Computed values

Q: What does r2SCAN+rVV10 give for the band of the wag of AsH2 bonded to Ge (one mode per cell) at the reacting site after the step AsH3(g) → AsH2* + H* (at neighbouring atoms of two dimers in one row (bare Ge and bare Ge)) on clean Si(001)-2×1 (2.4 nm² cell) (remark: the product may have lower forms)?
A: The ω_harm is 586 1/cm and the harmonic frequency with H replaced by D is 423 1/cm.

Task: estimate the HSE06 at r2SCAN's lattice result for a pair made of As-site O and the H interstitial in B3 AlAs (charge 0, Cs symmetry, local vibrational mode: the 2nd highest of 10 found about its light atoms, a bend or wag of H across its bonds to Al and Al) (remark: further local modes may be missing).
Answer: vibrational wavenumber in the harmonic approximation using a cell with 64 sites and a single k point 729 1/cm

Q: What does r2SCAN meta-GGA give for a pair made of Al-site Hf and O-site N in α-Al2O3 (space group No. 167) (charge 0, C1 symmetry, local vibrational mode: the only one) (remark: its lab check passed, but had no case like this; the structure may be metastable in r2SCAN; may lie within the host's longitudinal optical band)?
A: The harmonic vibrational wavenumber is 926 1/cm and the harmonic frequency ω with nitrogen-15 substituted for the defect's nitrogen-14 atom is 907 1/cm.

Q: What does DFT (PBEsol) give for the band of the skeletal bend at N bonded to two C and Hf (mixed with the skeletal bend at Hf bonded to five N; the lower in wavenumber of 2 such; one mode per cell) at the reacting site after the step N-H* + Hf(NEtMe)4 → N-Hf(NEtMe)3* + HNEtMe on alpha-cristobalite SiO2 (101) surface carrying 4.9 × 10¹⁴ NH2/cm² (cell area 1.6 nm²) (remark: such values missed their lab check in r2SCAN+rVV10; one of several forms of this termination; the product may have lower forms; less sure, as it couples to atoms that were held)?
A: The ω_harm is 332 1/cm.

Task: estimate the ωB97X-D3(BJ) result for gaseous ZrOI⁺ (singlet, cation of: iodooxozirconium).
Answer: harmonic normal-mode frequency no. 1 of 3 counted from the lowest 164 1/cm, harmonic normal-mode frequency no. 2 of 3 counted from the lowest 297 1/cm and harmonic normal-mode frequency no. 3 of 3 counted from the lowest 1072 1/cm

Task: estimate the ωB97X-D3(BJ) result for gaseous TaFCl⁻ (triplet, anion of: chlorofluorotantalum) (remark: a ground state's spin is unsure).
Answer: harmonic normal-mode frequency no. 1 of 4 counted from the lowest 69 1/cm, harmonic normal-mode frequency no. 2 of 4 counted from the lowest 72 1/cm, harmonic normal-mode frequency no. 3 of 4 counted from the lowest 324 1/cm and harmonic normal-mode frequency no. 4 of 4 counted from the lowest 599 1/cm

Q: What does ωB97X-D3(BJ) give for gaseous CrCl3⁻ (quintet, anion of: chromium trichloride)?
A: The harmonic normal-mode frequency no. 1 of 6 counted from the lowest is 58 1/cm, the harmonic normal-mode frequency no. 2 of 6 counted from the lowest is 90 1/cm, the harmonic normal-mode frequency no. 3 of 6 counted from the lowest is 115 1/cm, the harmonic normal-mode frequency no. 4 of 6 counted from the lowest is 287 1/cm, the harmonic normal-mode frequency no. 5 of 6 counted from the lowest is 377 1/cm and the harmonic normal-mode frequency no. 6 of 6 counted from the lowest is 382 1/cm.

Q: What does rev-vdW-DF2 give for the band of the symmetric Si-C stretch of CH3 bonded to Si (mixed with the skeletal bend at Al bonded to four N; one mode per cell) at the reacting site after the step SiMe3(NMe2) → SiMe3* + NMe2* on bare AlN(10-10) (cell area 0.9 nm²) (remark: the product may have lower forms)?
A: The ω_harm is 627 1/cm.

Task: estimate the RPBE at r2SCAN's lattice result for a pair made of a vacancy on the Ga sublattice and the H interstitial in InGaZnO4 (space group No. 10) (Ga and Zn ordered in rows, charge -2, Cs symmetry, local vibrational mode: the 2nd highest of 3, a bend or wag of H across its bond to O).
Answer: harmonic vibrational wavenumber 948 1/cm

Task: estimate the DFT (PBEsol) result for N on S's site next to interstitial H in 2H-MoS2 (space group P63/mmc) (2H polytype, at the measured lattice, charge 0, C3v symmetry, local vibrational mode: the highest of 5, mainly a stretch of N-H).
Answer: harmonic vibrational wavenumber 3348 1/cm

Q: What does PBEsol at r2SCAN's lattice give for a pair made of Si-site P and the O interstitial in 4H-SiC (space group No. 186) (4H polytype, charge +1, C1 symmetry, local vibrational mode: the 2nd highest of 3 found about its light atoms, mostly of atoms other than the defect's O and P, in a phonon gap) (remark: its lab check passed, but had no case like this; the defect has a further local mode, which wasn't calculated)?
A: The harmonic vibrational wavenumber is 704 1/cm.

Q: What does ωB97X-D3(BJ) give for gaseous NCl2Br⁺ (doublet, cation of: bromodichloroamine)?
A: The harmonic normal-mode frequency no. 1 of 6 counted from the lowest is 192 1/cm, the harmonic normal-mode frequency no. 2 of 6 counted from the lowest is 236 1/cm, the harmonic normal-mode frequency no. 3 of 6 counted from the lowest is 256 1/cm, the harmonic normal-mode frequency no. 4 of 6 counted from the lowest is 457 1/cm, the harmonic normal-mode frequency no. 5 of 6 counted from the lowest is 877 1/cm and the harmonic normal-mode frequency no. 6 of 6 counted from the lowest is 924 1/cm.

Task: estimate the PBEsol at r2SCAN's lattice result for a pair made of the O interstitial and the O interstitial in beta-Si3N4 (charge 0, C1 symmetry, local vibrational mode: the highest of 2 found about its light atoms, mainly a stretch of N-N) (remark: further local modes may be missing).
Answer: harmonic vibrational wavenumber 1561 1/cm

Task: estimate the PBEsol at r2SCAN's lattice result for a pair made of a vacancy on the Ga sublattice and the H interstitial in hexagonal GaN (charge -2, Cs symmetry, local vibrational mode: the highest of 4, mainly a stretch of N-H).
Answer: harmonic vibrational wavenumber 3098 1/cm

Task: estimate the HSE06 at r2SCAN's lattice result for a pair made of Hf-site Nb and the N interstitial in monoclinic HfO2 (charge +2, C1 symmetry, local vibrational mode: the only one) (remark: its lab check passed, but had no case like this).
Answer: harmonic vibrational wavenumber 973 1/cm

Task: estimate the ωB97X-D3(BJ) result for gaseous Ni(NH2) (name: amidonickel).
Answer: harmonic normal-mode frequency no. 1 of 6 counted from the lowest 117 1/cm, harmonic normal-mode frequency no. 2 of 6 counted from the lowest 619 1/cm, harmonic normal-mode frequency no. 3 of 6 counted from the lowest 670 1/cm, harmonic normal-mode frequency no. 4 of 6 counted from the lowest 1537 1/cm, harmonic normal-mode frequency no. 5 of 6 counted from the lowest 3593 1/cm and harmonic normal-mode frequency no. 6 of 6 counted from the lowest 3690 1/cm

Q: What does DFT (PBEsol) give for the band of the antisymmetric deformation of SiH3 bonded to Si (mixed with the scissor of SiH2 bonded to two Si; 3 modes per cell) at the reacting site after the step Si2H6(g) → Si2H5* + H* (at the two atoms of one dimer (bare Si and bare Si)) on clean Si0.25Ge0.75(001)-2×1 (2.5 nm² cell) (remark: the product may have lower forms)?
A: The intensity-weighted band center in the harmonic approximation is 862 1/cm.

Q: What does DFT (PBEsol) give for the band of the bend of OH bonded to two Zr (the higher in wavenumber of 2 such; 6 modes per cell) on OH-terminated monoclinic ZrO2(-111) (4.5 bridging OH nm⁻²) (cell area 1.3 nm²) (remark: such values missed their lab check in r2SCAN+rVV10)?
A: The intensity-weighted band center in the harmonic approximation is 762 1/cm.

Q: What does r2SCAN+rVV10 give for the band of the torsion of SH2 bonded to Zn (2 modes per cell) on one-third dissociated H2S monolayer on zinc-blende ZnS(110) (one molecule per surface Zn, fragments SH and H) (cell area 1.2 nm²)?
A: The intensity-weighted band center in the harmonic approximation is 331 1/cm and the harmonic frequency with H replaced by D is 237 1/cm.

Task: estimate the RPBE at r2SCAN's lattice result for As-site O in CuAu-I ordered InGaAs2 (In and Ga in alternate (001) planes (the real alloy is mostly random), charge +1, Cs symmetry, local vibrational mode: the 2nd highest of 2).
Answer: vibrational wavenumber in the harmonic approximation using a cell with 64 sites and a single k point 381 1/cm

Q: What does ωB97X-D3(BJ) give for gaseous HNCO (name: isocyanic acid)?
A: The harmonic normal-mode frequency no. 1 of 6 counted from the lowest is 569 1/cm, the harmonic normal-mode frequency no. 2 of 6 counted from the lowest is 652 1/cm, the harmonic normal-mode frequency no. 3 of 6 counted from the lowest is 797 1/cm, the harmonic normal-mode frequency no. 4 of 6 counted from the lowest is 1356 1/cm, the harmonic normal-mode frequency no. 5 of 6 counted from the lowest is 2352 1/cm and the harmonic normal-mode frequency no. 6 of 6 counted from the lowest is 3714 1/cm.

Q: What does r2SCAN+rVV10 give for the band of the Ge-H stretch of GeH bonded to three Ge (one mode per cell) at the reacting site before the step Ge-H* + HfCl4 → Ge-Cl* + HfHCl3 on dimerized Ge(100) slab (2×1 reconstruction, one terminal H per dimer atom) (cell area 1.3 nm²)?
A: The ω_harm is 2057 1/cm, the ν_anh (Morse estimate) is 1976 1/cm and the harmonic frequency with H replaced by D is 1464 1/cm.

Q: What does ωB97X-D3(BJ) give for gaseous PH2Cl⁻ (doublet, anion of: chlorophosphine)?
A: The harmonic normal-mode frequency no. 1 of 6 counted from the lowest is 171 1/cm, the harmonic normal-mode frequency no. 2 of 6 counted from the lowest is 353 1/cm, the harmonic normal-mode frequency no. 3 of 6 counted from the lowest is 415 1/cm, the harmonic normal-mode frequency no. 4 of 6 counted from the lowest is 1119 1/cm, the harmonic normal-mode frequency no. 5 of 6 counted from the lowest is 2431 1/cm and the harmonic normal-mode frequency no. 6 of 6 counted from the lowest is 2438 1/cm.